First-principles data

When methylsilane adsorbed on pristine Si0.5Ge0.5(100) with tilted dimers in a p(2×2) arrangement (at a gas pressure of 10 Pa, in a 1.22 nm² simulation cell) is calculated with transition-state theory on optB88-vdW//r2SCAN+rVV10 (remark: not checked against measurements; one random arrangement of the alloy), the log10 θ_mol,eq (fractional, non-reactive) at 250 °C is -6.6.
When the gas-phase reaction [Cu(OMe)]2 → 2 Cu(OMe) is calculated with a collision-limit estimate on CCSD(T)//PBE0-D3(BJ) (remark: not checked against measurements; a large T1 diagnostic), the log10 of an upper bound on the high-pressure rate constant in s⁻¹ at 200 °C is -6.9, the log10 of an upper bound on the high-pressure rate constant in s⁻¹ at 300 °C is -2.6 and the log10 of an upper bound on the high-pressure rate constant in s⁻¹ at 400 °C is 0.4.
We ran r2SCAN on r2SCAN+rVV10 geometries on a C atom (in C11H13Hf; bonded to H, 2 C and Hf; one of 10 alike) of the adsorbed product of the step O-H* + HfCp2Me2 → O-Hf(C5H5)2Me* + CH4 on OH-terminated m-HfO2(-111) (terminal OH: 2.3 nm⁻², bridging OH: 2.3 nm⁻²) (adsorbate coverage of 0.76 per nm²) (remark: the product may have lower forms) and found that its atoms-in-molecules (AIM) charge on C in the ground state is -0.23 e, its net Bader charge of the core-ionized carbon atom, core-hole charge included is -1.28 e, its increase in the adsorbate's Bader electron population with the core hole (an overestimate of the charge transfer) is 0.12 and its spread of the C 1s initial-state shifts across like atoms (highest minus lowest) is 0.33 eV.
When the elementary step CH3OH* → CH3* + OH* over the Si termination of hexagonal MoSi2(10-11) is calculated with rev-vdW-DF2 (remark: not checked against measurements), the Δ_rE for separately adsorbed species is -1.72 eV.
We ran PBEsol ΔSCF on r2SCAN+rVV10 geometries on a Cl atom (in Cl3Ti; bonded to Ti, and to Ru of the surface; one of 3 alike) of reacted TiCl4 (split into Cl3Ti (on Al and Ru) and Cl (on Al and Ru)) on RuAl(110) (clean surface) (adsorbate coverage of 1.00 per nm²) (remark: not checked against measurements; other products may be lower) and found that its Cl 2p3/2 core-level shift (CLS) from Cl bound to Ti in gas-phase TiCl4 after conversion to the vacuum scale by adding the adsorbate-free surface's work function is -2.44 eV.
We ran ωB97M-V/C-PCM//B3LYP-D4 with no outer waters and a literature proton hydration energy on aqueous H⁺ dissociation ([MoO2(C2H3O2)(OH)(H2O)2] = [MoO3(C2H3O2)]⁻ + 2 H2O + H⁺) (ligand, in any protonation state: acetate) (remark: the same calculation in ωB97M-V/SMD missed its lab check) and found that its negative base-10 logarithm of the acid dissociation constant at 25 °C is -1.1.
When a C atom (bonded to 2 H, N and C; one of 4 alike) of intact adsorbed Hf(NEtMe)4 on bare CoSi2(111), ending in a Si-Co-Si trilayer (coverage 0.91 per nm²) is calculated with RPBE ΔSCF on r2SCAN+rVV10 geometries (remark: not checked against measurements; the hole is probably overscreened in this small cell; a charge-transfer final state, so the main line may lie higher), the core-level C 1s binding-energy shift (relative to C bonded to 2 H, N and C in gaseous Hf(NEtMe)4, after adding the adsorbate-free surface's work function) is 0.62 eV.
When an isolated pair of neutral Sn and Ir atoms (lowest electronic state found, head-on collision, by centre-of-mass energy) is calculated with scalar-relativistic ωB97M-V (remark: not checked against measurements), the distance of closest approach at 1000 eV is 0.752 Å and the distance of closest approach at 3000 eV is 0.555 Å.